Relaxed structures from a DFT study of a regular Si-O bond near the interface of HfO2/SiO2 on Si0.75Ge0.25(001) strained to Si

They can include metastable forms and reference structures, such as a clean host or a free molecule. Learned potentials proposed many of the starting structures, and made any amorphous part.

A reaction's end (Ge22H6Hf33O130Si100), relaxed in HSE06:
291
Lattice="10.8885 0 0 0 10.8885 0 1.0626 -0.3853 38.1647" pbc="T T T"
O 2.838 2.734 0.112
Si 4.04 3.83 0.241
O 8.306 8.112 0.16
Si 9.471 9.244 0.216
Si 1.591 1.717 0.338
Si 1.99 7.035 0.298
Si 4.061 9.362 0.283
Si 7.197 6.96 0.411
Si 7.488 1.771 0.501
Si 9.125 3.531 0.5
Ge 2.818 0.024 1.546
Si 0.235 8.105 1.504
Si 8.501 0.019 1.641
Si 5.665 2.74 1.619
Si 3.056 5.477 1.639
Ge 5.573 8.15 1.634
Ge 8.291 5.356 1.734
Ge 0.052 2.716 1.77
Si 4.284 1.338 2.938
Ge 1.543 4.179 2.991
Si 9.799 6.752 2.956
Si 1.508 9.486 2.967
Ge 7.005 9.58 2.969
Si 6.905 4.056 3.13
Si 4.322 6.769 3.109
Si 9.751 1.255 3.177
Ge 2.914 2.697 4.345
Ge 8.386 8.116 4.335
Si 5.595 0.002 4.368
Si 8.329 2.677 4.417
Si 0.183 5.468 4.427
Si 2.896 8.162 4.36
Si 5.637 5.431 4.502
Si 0.244 10.801 4.461
Si 6.957 1.33 5.737
Si 1.549 6.815 5.738
Si 1.572 1.324 5.788
Si 4.247 4.062 5.762
Si 9.717 4.054 5.765
Si 7.025 6.784 5.808
Si 4.267 9.507 5.756
Si 9.726 9.475 5.755
Si 2.944 -0.003 7.149
Ge 8.339 -0.039 7.106
Ge 5.585 2.669 7.127
Si 11.077 2.685 7.135
Ge 2.896 5.439 7.127
Si 5.636 8.145 7.14
Si 8.39 5.425 7.153
Ge 11.047 8.103 7.152
Si 9.719 1.318 8.499
Si 1.538 4.055 8.5
Ge 6.978 4.066 8.516
Si 4.293 6.774 8.519
Ge 1.544 9.522 8.524
Si 6.991 9.486 8.518
Si 4.266 1.32 8.57
Si 9.701 6.753 8.576
Si 5.666 -0.043 9.889
Si 11.008 -0.047 9.893
Ge 8.331 2.631 9.919
Si 2.909 2.74 9.875
Si 5.605 5.417 9.906
Si 11.1 5.397 9.887
Ge 2.932 8.123 9.933
Si 8.337 8.15 9.907
Si 1.517 1.343 11.12
Si 9.725 4.048 11.193
Si 6.956 6.791 11.228
Si 4.277 4.059 11.31
Si 1.524 6.754 11.3
Si 4.347 9.508 11.257
Si 9.667 9.497 11.337
Si 6.978 1.242 11.355
Ge 2.936 0.053 12.484
Ge 10.994 2.588 12.532
Ge 8.387 5.449 12.541
Si 5.627 2.64 12.668
Si 2.943 5.478 12.659
Ge 5.641 8.122 12.714
Si 11.06 8.131 12.663
Si 8.296 -0.105 12.806
Ge 1.517 4.021 13.833
Si 7.059 4.026 13.894
Si 1.613 9.545 13.854
Si 4.268 1.279 14.05
Si 9.691 6.793 14.043
Si 9.692 1.272 14.088
Si 4.183 6.856 14.156
Ge 6.98 9.408 14.347
Si 2.587 2.442 15.174
Si 10.882 5.171 15.184
Si 5.856 5.552 15.152
Si 0.5 0.138 15.263
Si 8.638 2.967 15.314
Si 3.213 8.73 15.358
Si 5.02 10.358 15.378
Si 8.146 7.664 15.628
O 1.533 1.328 15.707
O 9.773 4.078 15.741
O 6.984 6.52 15.853
H 4.329 4.102 16.224
O 5.191 4.575 16.342
H 0.756 5.784 16.29
O 3.025 3.274 16.519
O 8 2.371 16.686
O 11.134 10.236 16.673
H 5.266 -0.097 16.782
O 2.425 8.663 16.826
O 8.804 7.948 17.11
H 5.212 6.41 17.674
Si 1.231 9.404 17.675
Si 2.656 3.455 18.113
Si 7.847 2.951 18.205
O 1.14 4.046 18.241
O 6.72 4.088 18.191
O 10.091 5.925 18.176
Si 5.372 5.067 18.264
Si 9.753 7.492 18.365
O 11.147 8.316 18.37
O 9.344 3.458 18.635
O 3.891 4.37 18.602
O 2.744 1.995 18.78
Si 10.57 4.517 18.834
O 1.927 10.36 18.783
O 7.327 1.748 19.155
Si 2.08 0.828 19.674
O 5.782 5.701 19.724
O 8.982 7.735 19.797
O 0.592 1.355 20.063
O 6.664 10.199 20.124
Si 7.495 0.703 20.379
O 10.76 4.767 20.404
O 9.104 0.428 20.5
O 2.934 0.607 21.02
Si 6.38 5.224 21.113
Si 10.377 1.113 21.194
O 7.846 4.583 21.299
Si 9.209 8.021 21.387
Hf 6.041 8.86 21.434
O 10.409 8.963 21.695
O 7.077 1.293 21.815
O 5.335 4.149 21.768
O 6.422 6.705 21.824
O 3.306 5.784 21.874
Hf 9.733 4.527 22.012
O 10.047 2.479 22.074
O 4.215 8.264 22.092
O 7.885 8.646 22.19
O 9.334 6.636 22.278
O 1.613 7.747 22.295
O 2.858 3.189 22.37
Si 3.911 4.393 22.433
O 10.973 0.304 22.473
Si 3.065 7.222 22.552
O 5.464 10.286 22.737
Hf 3.139 1.071 22.941
O 11.295 4.86 23.339
Hf 0.716 9.263 23.256
O 2.6 10.001 23.431
Hf 7.597 6.686 23.562
Hf 6.595 0.896 23.693
O 4.891 1.96 23.749
O 1.575 1.838 23.872
O 6.494 5.051 24.049
Hf 10.434 1.565 24.108
O 3.839 4.623 24.081
O 8.873 4.916 24.147
O 8.415 2.024 24.181
O 3.373 7.242 24.225
O 5.906 7.65 24.314
Hf 4.475 9.222 24.29
Hf 1.838 3.854 24.361
O 11.496 7.862 24.8
Hf 10.443 6.079 24.919
O 10.649 10.633 24.891
O 8.769 7.506 24.997
O 6.228 10.202 25.063
O 3.711 0.36 25.234
Hf 7.516 3.643 25.212
Hf 5.057 5.951 25.199
O 11.009 3.085 25.429
O 1.386 5.514 25.647
O 6.582 1.717 25.7
Hf 4.544 2.219 25.873
O 2.712 3.018 26.069
O 5.595 4.034 26.14
Hf 2.171 7.351 26.179
O 3.718 8.809 26.191
O 6.722 6.284 26.533
O 3.762 6.065 26.701
O 8.616 9.798 26.708
O 9.803 6.021 26.797
Hf 6.831 -0.221 26.927
Hf 10.539 10.452 26.947
O 1.46 0.792 27.026
Hf 8.311 7.609 26.984
O 1.284 9.138 27.039
O 7.999 3.775 27.106
Hf 3.029 10.498 27.075
O 9.934 1.477 27.213
Hf 0.939 2.728 27.33
O 4.699 0.923 27.515
O 6.51 8.846 27.736
Hf 6.52 4.933 28.096
O 1.947 6.926 28.241
O 9.975 7.953 28.215
O 7.265 1.157 28.357
O 10.395 3.924 28.382
O 2.245 3.804 28.489
Hf 8.882 2.509 28.558
O 4.909 3.702 28.67
Hf 3.379 5.489 28.669
O 8.037 6.182 28.745
Hf 9.967 5.867 28.925
O 5.22 6.415 29.03
O 2.778 9.733 29.039
O 10.635 10.347 29.033
Hf 0.838 8.526 29.144
Hf 5.598 1.896 29.375
O 0.927 1.88 29.529
O 7.303 3.468 29.591
Hf 5.768 8.353 29.561
O 5.405 10.497 29.821
O 3.732 1.518 30.068
O 11.078 6.946 30.288
O 9.274 1.875 30.446
Hf 2.362 2.983 30.366
O 2.888 5.12 30.549
O 7.38 8.225 30.54
Hf 10.899 0.492 30.748
Hf 3.608 10.377 30.691
O 9.547 4.647 30.932
O 4.414 8.493 31.07
O 0.91 9.365 31.053
O 5.863 2.487 31.421
Hf 7.936 3.237 31.574
O 1.951 0.846 31.768
O 1.071 3.686 31.836
Si 10.59 4.492 32.142
Si 7.717 8.409 32.105
O 3.519 3.394 32.223
O 7.073 4.92 32.25
Hf 11.164 7.865 32.303
O 9.886 0.089 32.441
O 2.399 7.217 32.433
O 9.175 7.846 32.364
O 7.468 9.952 32.487
Hf 2.52 5.189 32.622
Si 4.832 2.598 32.68
O 7.824 1.703 32.812
O 11.245 5.81 32.788
O 6.512 7.589 32.92
O 3.217 9.84 32.875
Si 8.419 0.241 33.09
O 4.248 1.123 33.053
O 4.734 5.954 33.107
Hf 4.057 7.955 33.131
Si 2.743 0.472 33.157
O 9.78 3.577 33.248
Si 6.38 5.941 33.252
O 5.426 3.307 34.023
O 11.188 8.704 34.105
O 1.913 0.776 34.469
O 2.445 5.186 34.583
O 8.274 0.048 34.712
O 7.187 5.837 34.666
Si 9.985 3.416 34.904
O 3.424 7.595 34.989
O 11.51 2.872 35.251
O 8.8 2.478 35.44
O 9.626 4.888 35.449
O 9.265 7.441 35.417
O 3.486 2.511 35.506
Si 5.11 2.768 35.541
Si 10.759 8.116 35.532
Si 1.953 1.94 35.602
Si 8.485 6.042 35.626
Si 2.446 6.433 35.602
Si 7.808 1.218 35.717
O 6.197 1.546 35.663
O 11.832 6.965 35.892
O 5.439 3.746 36.806
O 10.807 9.178 36.792
O 1.86 1.231 37.054
O 2.842 5.842 37.069
O 7.857 5.967 37.121
O 8.106 0.745 37.223
H 5.777 9.547 37.241
H 10.684 3.578 37.348
O 4.001 7.888 37.988
